## neutral Ga atom interacting with a neutral Ru atom in vacuum, lowest electronic state found, relative to the separated-atom limit
scalar-relativistic CCSD(T) results
remark: not checked against measurements
interaction energy (1.6 Å apart): 7.068 eV
interaction energy (1.8 Å apart): 1.011 eV
interaction energy (2 Å apart): -1.289 eV
interaction energy (2.2 Å apart): -2.188 eV

## neutral As atom interacting with a neutral Cd atom in vacuum, lowest electronic state found, relative to the separated-atom limit
scalar-relativistic r²SCAN results
remark: not checked against measurements
interaction energy (2.2 Å apart): 0.460 eV
interaction energy (2.4 Å apart): -0.145 eV
interaction energy (2.6 Å apart): -0.377 eV

## neutral O atom interacting with a neutral Ru atom in vacuum, lowest electronic state found, relative to the separated-atom limit
scalar-relativistic ωB97M-V results
remark: not checked against measurements
interaction energy (0.15 Å apart): 11501.5 eV
interaction energy (0.2 Å apart): 6732.4 eV
interaction energy (0.25 Å apart): 4205.5 eV
interaction energy (0.3 Å apart): 2739.4 eV
interaction energy (0.35 Å apart): 1860.1 eV
interaction energy (0.4 Å apart): 1313.2 eV

## neutral K atom interacting with a neutral Re atom in vacuum, lowest electronic state found, relative to the separated-atom limit
scalar-relativistic r²SCAN results
remark: not checked against measurements
interaction energy (0.3 Å apart): 8181.1 eV
interaction energy (0.35 Å apart): 5469.3 eV
interaction energy (0.4 Å apart): 3766.4 eV
interaction energy (0.45 Å apart): 2643.1 eV
interaction energy (0.5 Å apart): 1898.5 eV
interaction energy (0.6 Å apart): 1049.9 eV